First-principles data

| Formula | Space group | Case | Functional | Remark | Result |
|---|---|---|---|---|---|
| reduction half-reaction [Te(OH)6] + 2 e⁻ ⇌ [TeO3]²⁻ + 3 H2O in aqueous solution | - | - | LC-ωPBE-D3(BJ)/SMD//B3LYP-D4 with no outer waters and a literature proton hydration energy | the same calculation in ωB97M-V/SMD missed its lab check; the method's mean absolute error on like measurements is 0.44 V | E° vs SHE 0.11 V |
| rutile SnO2 | P42/mnm | N on O's site, net spin 1 μB at charge +4 and 2 μB at charge +3, in a metastable form at charge +3 | HSE06 | it has rearranged away from the named sites; the same atoms are lower as another defect; one charge is never the lowest (negative U); such barriers missed their lab check, and real ones can be far lower | classical h⁺ capture barrier (CCD curve crossing, q_initial = +3) 0.41 eV |
| amorphous In-Zn mixed oxide with a molar In-to-Zn ratio of 2:1 | - | O atom (bonded to 3 In and 2 Zn; 3.30 Å from the defect) at an O vacancy (charge +2; the missing O was bonded to 3 In and 1 Zn; nearest metals In at 2.0 Å, Zn at 2.4 Å, In at 2.5 Å, In at 2.6 Å and Zn at 3.2 Å) | HSE06 on r2SCAN geometries | such values missed their lab check; a learned potential made the glass | C_Q(¹⁷O) -2.41 MHz |
| initially bare Cu(111), then modified (added I: 6.1 per nm²) | - | recoil ejection of I from the surface, kick along the outward normal to the I atom, which has 3 I-Cu bonds to the surface and is outermost, 0.66 nm² cell at 0 K | r2SCAN+rVV10 on r2SCAN geometries | the same calculation in r2SCAN missed its lab check on differences between elements' cohesive energies | energy required to fully detach neutral I without re-optimisation of any atomic positions 3.16 eV |
| a single Ir adatom on Au(100) | - | - | r2SCAN+rVV10 | the adatom is metastable, as it's lower once it enters or rearranges the surface; functionals disagree on its spin | adatom–surface-atom exchange energy -0.763 eV |
| α-cristobalite SiO2(101) surface with 4.9 single silanol groups/nm² | - | reaction Mg-O-H* + ZrCl4 → Mg-O-ZrCl3* + HCl (next cycle's ligand exchange; following O-H* + MgCp2 → O-Mg(C5H5)* + CpH and then O-Mg(C5H5)* + H2O → O-Mg(OH)* + CpH; the grafted Mg is bonded to two O and one OH of the surface), 1.63 nm² supercell | r2SCAN+rVV10 | the reference surface relaxed to a lower form; the starting fragment isn't quite the equation's; the surface rearranged as it relaxed | change in slab dipole per cell along the outward normal from before to after the step, once any volatile product has left -1.47 e Å |
| bare, unpassivated (10-10) AlN | - | C atom (in C4H10AlO; bonded to 3 H and Al) of reacted AlMe2(OiPr) (split into C4H10AlO (on Al and N) and CH3 (on Al)), surface concentration Γ = 0.59 nm⁻² | r2SCAN on r2SCAN+rVV10 geometries | other products may be lower | ground-state partial charge on C from Bader analysis -0.68 e; net Bader charge of the core-ionized carbon atom, core-hole charge included -1.36 e; increase in the adsorbate's Bader electron population with the core hole (an overestimate of the charge transfer) 0.16 |
| hexagonal La2O3 | P-3m1 | pair made of a germanium atom occupying a lanthanum lattice site and an oxygen vacancy, charge +3, on the O site with 6 La at 2.73 Å and the O site with 4 La at 2.37 to 2.45 Å, atom: Ge with 4 O at 1.78 to 1.80 Å, part of the defect | r2SCAN ΔSCF | such values missed their lab check | ΔEB(Ge 2p) relative to Ge_La (q = +1) 0.11 eV; Ge 2p initial-state CLS vs. Ge_La (q = +1) 0.10 eV; core-hole screening contribution to the Ge 2p binding-energy shift with respect to substitutional Ge_La with charge +1 0.01 eV |
| gas-phase adduct of Al(CH3)2Cl with CH3CH2OH preceding protonolysis to Al(CH3CH2O)(CH3)2 and HCl | - | singlet spin state | ωB97X-D3(BJ) | - | interatomic distance R(Al-Cl) for the bond cleaved during the reaction 2.16 Å; bond order (Mayer) of the Al–Cl bond broken on going from reactants to products 1.01; interatomic distance R(H-O) for the bond cleaved during the reaction 0.97 Å; bond order (Mayer) of the H–O bond broken on going from reactants to products 0.93; aluminum–oxygen distance for the bond that the reaction forms 1.97 Å; Mayer bond order of the Al–O bond formed in the reaction 0.47 |
| aqueous oxidation of the Si-H bond of an edge SiH-H group on an H-capped ten-atom silicon cage modelling the Si(100) face, by H2O2 with NH3 | - | nonconcerted oxidation, 3 additional explicit H₂O, 1 M preformed etchant complex | ωB97M-V/C-PCM//B3LYP-D4 | this method missed its lab check; the change with temperature is unreliable; probably too high, as this functional overestimates saddles with a long O-O bond | decadic logarithm of the Eyring–Polanyi rate per bond in s⁻¹ at 80 °C with the pre-formed etchant complex at 1 mol dm⁻³ -5.8 |
| amorphous In-Ga mixed oxide with a molar In-to-Ga ratio of 1:1 | - | O atom (bonded to 2 In and 1 Ga; 2.44 Å from the defect) at interstitial H (charge +1; as a hydroxyl; nearest metals In at 2.5 Å, In at 2.6 Å, In at 2.7 Å, Ga at 2.8 Å and Ga at 2.8 Å) | HSE06 on r2SCAN geometries | such values missed their lab check; a learned potential made the glass; includes a lasting rearrangement of the glass | C_Q(¹⁷O) 4.23 MHz |
| amorphous Ga-Zn mixed oxide with a molar Ga-to-Zn ratio of 2:1 | - | Zn atom (neighbours O at 1.96, 2.01, 2.11, 2.15 and 2.30 Å; nearest metal Ga at 2.86 Å; 4.2 Å from the defect) at an O vacancy holding one H (charge 0; as H on metal; the missing O was bonded to 2 Ga and 1 Zn; nearest metals Ga at 1.8 Å, Ga at 1.9 Å, Zn at 3.3 Å, Ga at 3.3 Å and Ga at 3.3 Å) | HSE06 on r2SCAN geometries | not checked against measurements; a learned potential made the glass; the structure isn't a minimum in HSE06; it may ionize in a larger cell; the isotropic part lacks core polarization; this form is never the stable one in HSE06 | ⁶⁷Zn isotropic hf coupling 11.6 MHz; ⁶⁷Zn hyperfine principal value (smallest in magnitude) 11.2 MHz; ⁶⁷Zn hyperfine coupling Ayy (intermediate-magnitude principal value) 11.4 MHz; largest-magnitude ⁶⁷Zn A-tensor principal component 12.2 MHz |
| pristine Al(111) slab | - | band of the C-O stretch of CO bonded to Mo (the lower in wavenumber of 2 such; 4 modes per cell) at the reacting site after the step Mo(CO)6 → Mo(CO)5* + CO*, cell area 1.1 nm² | rev-vdW-DF2 | such values missed their lab check in r2SCAN+rVV10; the product may have lower forms | intensity-weighted average harmonic wavenumber 1967 cm⁻¹ |
| cubic BAs | F-43m | pair made of an arsenic vacancy and hydrogen in an interstitial position, charge +1, C3v symmetry, local vibrational mode: the 2nd highest of 3 found about its light atoms, a bend or wag of H across its bond to B, 2-fold degenerate | PBEsol at r2SCAN's lattice | - | harmonic mode frequency ω (64-site supercell, Brillouin zone sampled at one point) 801 cm⁻¹ |
| Ge | - | pair made of bismuth on a lattice site and oxygen in an interstitial position, M_tot = 1 μ_B at q = 0, M_tot = 0 μ_B at q = -1 | HISS | one charge is never the lowest (negative U); the pair isn't bound at some charges; this method missed its lab check | (0/-) charge transition level above the VBM 0.64 eV; (0/-) charge transition level below the CBM 0.43 eV |
| monoclinic ZrO2, space group P21/c, doped with gallium (6.25% of cation sites) and containing 1.56% compensating oxygen vacancies | - | Zr30Ga2O63 SQS supercell, one configuration, matched to the polar phase's (001) plane at +1% biaxial strain, own lowest-energy orientation | r2SCAN+rVV10 | not checked against measurements | relative energy with respect to the ferroelectric Pca2_1 film -28.0 meV per formula unit |
| interstitial O near the interface of amorphous HfO2 on amorphous InGaZnO4 | - | 1.1 Å into the amorphous HfO2 from interface 2, bonded to 1 Hf + 1 O + 1 Zn at charge +2, bonded to 3 Hf at charge -2 | TASK | one site in one model; a metastable level in HSE06; the glass itself may hold the carrier; its depth differs with its charge; the same calculation in HSE06 missed its lab check | (+2/+1) charge transition level above the VBM of amorphous InGaZnO4 0.52 eV |
| low-density non-crystalline InGaZnO4 (mass density 5.53 g/cm³) | - | nearest metal to an H on metal at an O vacancy holding one H (charge -1; with two electrons trapped on metals) | HSE06 on r2SCAN geometries | such values missed their lab check, which had only other elements; a learned potential made the glass; some sites may ionize in a larger cell; some sites aren't minima in HSE06; most sites are probably less stable than at charge +1 | unsigned ¹¹⁵In QCC (C_Q), avg. of 4 In sites 339 MHz; ¹¹⁵In nuclear quadrupole coupling constant C_Q (absolute value, minimum over 4 indium sites) 226 MHz; unsigned quadrupolar coupling C_Q of the ¹¹⁵In nucleus, greatest value among 4 sites where the species is In 623 MHz; variability (1 SD) in the magnitude of the ¹¹⁵In QCC (C_Q) across 4 In-occupied sites 190 MHz |
| Si-C bond cleavage of the SiF3-CF3 cluster by molecular HF in aqueous solution (pristine or plasma-exposed low-k film model) | - | 3 additional explicit water molecules, 1 M etchant, associative mechanism | ωB97M-V/C-PCM//B3LYP-D4 | this method missed its lab check | ΔG(separated reactants → reactant complex) at 25 °C 39.9 kJ mol⁻¹; Gibbs free energy change for forming the intermediate adduct from the separated reactants at 25 °C -33.0 kJ mol⁻¹; free-energy barrier height of TS2 vs. free reactants (Si–O made, Si–C broken, H transferred), 25 °C 74.3 kJ mol⁻¹; ΔG of the product complex vs. separated reactants (25 °C) -136.3 kJ mol⁻¹ |
| amorphous Ga-Zn mixed oxide with a molar Ga-to-Zn ratio of 1:5 | - | H atom (neighbours Zn at 1.64 Å (which has 3 O), Zn at 1.72 Å (3 O); nearest O at 2.30 and 2.62 Å) at interstitial H (charge -1; as H on metal; nearest metals Zn at 1.6 Å, Zn at 1.7 Å, Zn at 3.1 Å, Zn at 3.5 Å and Ga at 3.5 Å) | LAK on r2SCAN geometries | such values missed their lab check, which had only other elements; a learned potential made the glass; usually not the lowest form at this charge; includes a lasting rearrangement of the glass | ²H C_Q 0.045 MHz; asymmetry parameter of the nuclear quadrupole interaction 0.87 |
| C1 W1 | P-6m2 | cadmium atom occupying a tungsten lattice site | r2SCAN | - | Bader charge on Cd 0.68 e; Cd magnetic moment 0 μB; V_rel 4.4 Å^3; shortest cadmium-carbon distance 2.35 Å; shortest cadmium-tungsten distance 2.81 Å |
| (0001) face of beta-Si3N4 carrying 6.0 NH2 sites and 6.0 NH sites per nm² | - | band of the Si-N stretch of NH2 bonded to Hf and Si (one mode per cell) at the reacting site after the step N-H* + Hf(NEtMe)4 → N-Hf(NEtMe)3* + HNEtMe, cell area 1.5 nm² | PBEsol | not checked against measurements; the product may have lower forms | infrared intensity per cell for polarization perpendicular to the surface 58 km/mol |
| SiO2 on Si0.75Ge0.25(110) coherently strained to Si | - | Si dangling bond (backed by three Si, a centre of the Pb family) near the interface, 0.9 Å into the Si0.75Ge0.25 from interface 1, total charge 0, reaction: Si-H + H2O → Si-OH + H2 | r2SCAN + harmonic transition-state theory | one path at one site in one model; only H's modes are counted; no tunnelling; not checked against measurements | forward H/D kinetic isotope effect at 125 °C 4.2; forward H/D kinetic isotope effect at 400 °C 2.6; KIE (kH/kD) of the reverse reaction at 125 °C 1.9; KIE (kH/kD) of the reverse reaction at 400 °C 2.0 |
| YAG (Y3Al5O12) | Ia-3d | rhenium atom occupying an yttrium lattice site | HSE06 | - | closest rhenium–oxygen distance, charge state 0 2.23 Å; off-centre displacement of the Re atom at charge 0 0.00 Å; closest rhenium–oxygen distance, charge state -1 2.03 Å; off-centre displacement of the Re atom at charge -1 0.84 Å; closest rhenium–oxygen distance, charge state -2 2.07 Å; off-centre displacement of the Re atom at charge -2 1.03 Å |
| a 3-atom Sb cluster on bare InP(110) | - | lowest form found, unreacted with the surface | PBEsol | the same calculation in r2SCAN+rVV10 missed its lab check | island binding energy per atom with respect to well-separated adatoms (> 0 if bound) 0.56 eV; energy cost of splitting off one atom as an isolated adatom 0.86 eV; E_bind per atom, free-atom reference (positive = stable) 2.81 eV |
| B2 Zr1 | P6/mmm | AlB2 structure, under uniaxial tensile stress along [2-1-10] | r2SCAN | past the first instability in r2SCAN | length of the most stretched B–B bond at 12.5% tensile strain 2.027 Å; length of the most stretched B–B bond at 15% tensile strain 2.066 Å; length of the most stretched B–B bond at 17.5% tensile strain 2.103 Å; length of the most stretched B–B bond at 20% tensile strain 2.141 Å; length of the most stretched B–B bond at 22.5% tensile strain 2.180 Å; length of the most stretched B–B bond at 25% tensile strain 2.218 Å |
| zinc-blende GaAs | F-43m | Cu on Ga's site next to Se on As's site, in its lowest form at each charge | DD-r2SCAN | - | (0/-) charge transition level above the VBM 0.31 eV; pressure coefficient of ε(0/-1) − EV -2 meV/GPa; pressure coefficient of the (0/-1) transition level relative to the conduction band, as depth below the CBM 116 meV/GPa |
| V_O+H complex in a-InNbO with In:Nb = 5:1 | - | EF = EC, with ½O2 and ½H2 as reference states | HSE06 (relaxed in HSE06) | a learned potential made the glass; not checked against measurements; single trapped electrons weren't searched, and may be lower in hybrids; some of its traps are shallow in r2SCAN, and may ionise in a larger cell | standard deviation of the formation energy over sites, charge state -1 0.39 eV |
| reactant complex of the gas-phase ligand exchange Hf(N(CH3)2)3Cp + AlH3 → HfH(N(CH3)2)3 + AlH2Cp | - | singlet spin state | ωB97X-D3(BJ) | - | aluminum–carbon distance for the bond that the reaction forms 3.43 Å; Mayer bond order of the Al–C bond formed in the reaction 0.00 |
| protonolysis reaction SnCl2(g) + HBr(g) → SnBrCl(g) + HCl(g) | - | - | transition-state theory with Eckart tunneling on ωB97M-V//ωB97X-D3(BJ) | this method missed its lab check on rates; overstated, as the saddle lies below the reactants | log10 of the reaction efficiency k/k_coll at 100 °C in the high-pressure limit -2.5; log10 of the reaction efficiency k/k_coll at 200 °C in the high-pressure limit -2.8; log10 of the reaction efficiency k/k_coll at 300 °C in the high-pressure limit -2.9; log10 of the reaction efficiency k/k_coll at 400 °C in the high-pressure limit -3.0 |
| reaction Sc(N(CH3)2)3(g) + 3 SiH2I2(g) → ScSi(s) + 2 SiHI3(g) + 3 CH3NCH2(g) + 7/2 H2(g) | - | - | rev-vdW-DF2 | this method missed its lab check, putting depositions too far uphill | electronic reaction energy ΔEr 2.58 eV; reaction Gibbs energy at 200 °C with all gaseous species at partial pressures of 1 bar -0.60 eV; reaction Gibbs energy at 300 °C with all gaseous species at partial pressures of 1 bar -1.16 eV; reaction Gibbs energy at 400 °C with all gaseous species at partial pressures of 1 bar -1.72 eV |
| an O vacancy in amorphous In-Sn-Zn oxide (In:Sn:Zn = 3:1:2) | - | Fermi level at the conduction band minimum, against ½O2 | HISS | a learned potential made the glass; not checked against measurements | standard deviation of the formation energy over sites, charge state +2 0.59 eV |